Calculated properties

HCl adsorbed on bare RuO2(110), coverage 0.85 per nm², reacted: split into Cl (on Ru) and H (on O), 1 Cl-H bond opened by RPBE (remark: the slab's magnetism is unchecked) → shortest bond from adsorbate Cl to surface Ru 2.37 Å
SiMe3Cl adsorbed on Ru(0001), with a quarter layer of O in hcp hollows (2×2), coverage 0.99 per nm², intact by vdW-DF2 (remark: at best metastable, as a reacted form is lower in r2SCAN+rVV10) → shortest bond from adsorbate Cl to surface Ru 2.79 Å